Computed values

r2SCAN+rVV10 run on zinc-blende Si0.5Ge0.5 finished: structural energy difference relative to the Imm2 form = 4.04 meV atom⁻¹
PET-OMAD-S (machine-learned potential) run on SnSi2 in P6/mmm finished: structural energy difference relative to the Imm2 form = 207.6 meV atom⁻¹
PET-MAD-S 1.6 (machine-learned potential) run on wurtzite SiC, started as wurtzite finished: structural energy difference relative to the Imm2 form = -666.8 meV atom⁻¹